DFT results

DFT (PBEsol) predicts that cubic ErReAg4 (F-43m) has a density of 12.09 g/cm³, a mean distance to the nearest neighbour of 2.816 Å, a lattice constant a of 7.554 Å and a mean distance from the Ag site to its 6 nearest neighbours of 2.671 Å.

DFT (PBEsol) gives CuInO2 (R3m) a density of 6.491 g/cm³, a mean distance to the nearest neighbour of 2.049 Å, a lattice constant a of 3.426 Å, a lattice constant c of 15.88 Å and a mean distance from the In site to its 4 nearest neighbours of 2.111 Å.

r2SCAN+D3(BJ) predicts that rhombohedral ZnGa2S4 (R3m) has a density of 4.001 g/cm³, a mean distance to the nearest neighbour of 2.298 Å, a lattice constant a of 3.668 Å, a lattice constant c of 35.59 Å and a shortest distance from Ga to another atom of 2.247 Å. In the lab, ZnGa2S4 (thiogallate, I-4) shows a density of 3.8 g/cm³.

DFT (PBE) gives tetragonal Cs3Na2Cl5 (P4/mmm) a density of 3.339 g/cm³, a mean distance to the nearest neighbour of 3.374 Å, a lattice constant a of 3.925 Å, a lattice constant c of 20.08 Å and a mean distance from the Na site to its 8 nearest neighbours of 3.274 Å.

r2SCAN meta-GGA predicts that rhombohedral IrCu (R-3m) has a density of 16.14 g/cm³, a mean distance to the nearest neighbour of 2.621 Å, a lattice constant a of 2.680 Å, a lattice constant c of 12.69 Å and a shortest distance from Ir to another atom of 2.621 Å.

DFT (PBE) gives SiHfCN (P4/mmm) a density of 8.532 g/cm³, a mean distance to the nearest neighbour of 2.169 Å, a lattice constant a of 3.230 Å, a lattice constant c of 4.339 Å and a mean distance from the Si site to its 6 nearest neighbours of 2.246 Å.

DFT (PBEsol) gives monoclinic Cs2NaCuO2 (C2/m) a density of 3.596 g/cm³, a mean distance to the nearest neighbour of 2.208 Å, a lattice constant a of 12.97 Å, a lattice constant b of 5.239 Å, a lattice constant c of 5.659 Å and a β of the conventional cell of 112.7 °.

DFT (PBEsol) gives rhombohedral YbPbSe2 (R-3m) a density of 8.412 g/cm³, a mean distance to the nearest neighbour of 2.950 Å, a lattice constant a of 4.202 Å, a lattice constant c of 20.84 Å and a mean distance from the Se site to its 6 nearest neighbours of 2.985 Å.